low-density a-InGaZnO4 (ρ = 4.75 g/cm³), Ga atom (bonded to 4 O at 1.78 to 1.86 Å), defect-free, melt-quenched sample 3
functional: LAK on r²SCAN geometries
remark: such values missed their lab check; a learned potential made the glass
C_Q(⁷¹Ga): -13.1 MHz

am-Ga2O3, Ga atom (neighbours O at 1.89, 1.91, 1.97 and 2.07 Å; H at 1.60 Å; nearest metal Ga at 2.93 Å; 1.6 Å from the defect) at an O vacancy holding two H (charge 0; as two H on metals; the missing O was bonded to 3 Ga; nearest metals Ga at 1.7 Å, Ga at 1.9 Å, Ga at 2.1 Å, Ga at 2.9 Å and Ga at 3.2 Å)
functional: HSE06 on r²SCAN geometries
remark: such values missed their lab check; a learned potential made the glass
C_Q(⁷¹Ga): -19.5 MHz
electric field gradient asymmetry parameter: 0.48

amorphous In-Ga-Zn oxide (In:Ga:Zn = 1:3:2), Ga atom (bonded to 5 O at 1.87 to 2.00 Å) (the lower in coupling of 2 such), defect-free, quenched sample 7
functional: r²SCAN with semicore states
remark: such values missed their lab check; a learned potential made the glass
C_Q(⁷¹Ga): -21.9 MHz

a-InGaO (In:Ga = 1:1), Ga atom (bonded to 4 O; 3.72 Å from the defect) at an O vacancy (charge 0; the missing O was bonded to 1 In and 2 Ga; nearest metals Ga at 1.6 Å, In at 2.2 Å, Ga at 3.1 Å, Ga at 3.7 Å and In at 3.8 Å)
functional: HSE06 on r²SCAN geometries
remark: such values missed their lab check; a learned potential made the glass
C_Q(⁷¹Ga): -23.3 MHz

amorphous indium gallium zinc oxide with an atomic ratio of In:Ga:Zn = 1:3:6, Ga atom (with a share of the trapped electrons; neighbours O at 1.82, 1.85 and 1.91 Å; nearest metal Zn at 2.59 Å; 1.65 Å from the defect) at an O vacancy (charge 0; the missing O was bonded to 2 Ga and 2 Zn; nearest metals Ga at 1.4 Å, Ga at 1.6 Å, Zn at 2.1 Å, Zn at 2.5 Å and Zn at 3.3 Å)
functional: LAK on r²SCAN geometries
remark: such values missed their lab check; a learned potential made the glass
C_Q(⁷¹Ga): 15.7 MHz
electric field gradient asymmetry parameter: 0.20

amorphous indium gallium zinc oxide with an atomic ratio of In:Ga:Zn = 2:2:1, Ga atom (bonded to 4 O at 1.82 to 1.87 Å), defect-free, melt-quenched sample 3
functional: DFT (r2SCAN)
remark: such values missed their lab check; a learned potential made the glass
C_Q(⁷¹Ga): -12.4 MHz
electric field gradient asymmetry parameter: 0.30

amorphous In-Ga-Zn oxide (In:Ga:Zn = 2:1:1), Ga atom (bonded to 4 O; 3.07 Å from the defect) at interstitial H (charge -1; as a hydroxyl; nearest metals Ga at 2.4 Å, Zn at 2.5 Å, In at 2.6 Å, Zn at 2.7 Å and Ga at 3.1 Å)
functional: LAK on r²SCAN geometries
remark: such values missed their lab check; a learned potential made the glass; metals trap two of the electrons, and in HSE06 such forms are almost never as stable as charge +1; includes a lasting rearrangement of the glass
C_Q(⁷¹Ga): 17.4 MHz

amorphous indium gallium zinc oxide with an atomic ratio of In:Ga:Zn = 1:2:1, Ga atom (bonded to 4 O; 2.69 Å from the defect) at an O vacancy (charge +2; the missing O was bonded to 2 Ga and 1 Zn; nearest metals Zn at 2.1 Å, Ga at 2.7 Å, Ga at 2.9 Å, Ga at 3.3 Å and Ga at 3.3 Å)
functional: LAK on r²SCAN geometries
remark: such values missed their lab check; a learned potential made the glass; includes a lasting rearrangement of the glass
C_Q(⁷¹Ga): -23.6 MHz

amorphous indium gallium zinc oxide with an atomic ratio of In:Ga:Zn = 3:1:1, Ga atom (bonded to 5 O at 1.87 to 2.16 Å), defect-free, melt-quenched sample 4
functional: HSE06 on r²SCAN geometries
remark: such values missed their lab check; a learned potential made the glass
C_Q(⁷¹Ga): -14.5 MHz

a-InGaO (In:Ga = 1:5), Ga atom (neighbours O at 1.82, 1.90, 1.97 and 1.98 Å; H at 1.74 Å; nearest metal Ga at 2.79 Å; 1.74 Å from the defect) at interstitial H (charge -1; as H on metal; nearest metals Ga at 1.7 Å, In at 2.0 Å, Ga at 3.1 Å, Ga at 3.2 Å and Ga at 3.2 Å)
functional: LAK on r²SCAN geometries
remark: such values missed their lab check; a learned potential made the glass; usually not the lowest form at this charge; includes a lasting rearrangement of the glass
C_Q(⁷¹Ga): -6.3 MHz
electric field gradient asymmetry parameter: 0.52

a-GaZnO (Ga:Zn = 1:1), Ga atom (bonded to 4 O at 1.83 to 1.95 Å), defect-free, melt-quenched sample 1
functional: r²SCAN with semicore states
remark: such values missed their lab check; a learned potential made the glass
C_Q(⁷¹Ga): -20.1 MHz

a-InGaO (In:Ga = 1:2), Ga atom (bonded to 4 O at 1.82 to 1.85 Å), defect-free, melt-quenched sample 2
functional: HSE06 on r²SCAN geometries
remark: such values missed their lab check; a learned potential made the glass
C_Q(⁷¹Ga): -12.0 MHz

a-InGaO (In:Ga = 2:1), Ga atom (bonded to 4 O at 1.81 to 1.89 Å), defect-free, melt-quenched sample 2
functional: HSE06 on r²SCAN geometries
remark: such values missed their lab check; a learned potential made the glass
C_Q(⁷¹Ga): -17.0 MHz